Calculated properties

crystal	symmetry	functional	result
O9Ru2Sr4	P321, No. 150	r2SCAN	D_calc 5.30 g/cm³; energy relative to competing phases -50 meV/atom; E_coh 5.34 eV per atom
P2STb3	Immm, No. 71	r2SCAN+rVV10	D_calc 7.09 g/cm³; energy relative to competing phases -6 meV/atom; Fermi-level density of states 0.23 per eV per atom